DFT results

When a neutral O vacancy (next to 1 Ta and 1 Ti) in Ba2TiTaO6 in P4/mmm (30-atom cell) is calculated with DFT (PBE), the DOS near EF (about ±0.4 eV) is 0.307 states/eV per atom. When S(N) (next to 6 Ti) in Ti3HfCN3 in No. 123 (1 in every 12 substituted) is calculated with DFT (PBE), the DOS near EF (about ±0.4 eV) is 0.380 states/eV per atom. When neutral V(S) (next to 2 Mo and 1 Ti) in TiMo2TaS8 in No. 25 (24-atom host supercell) is calculated with rev-vdW-DF2, the DOS near EF (about ±0.4 eV) is 0.442 states/eV per atom. When AlB2-type TiB2 in P6/mmm is calculated with DFT-LDA, the DOS near EF (about ±0.4 eV) is 0.129 states/eV per atom.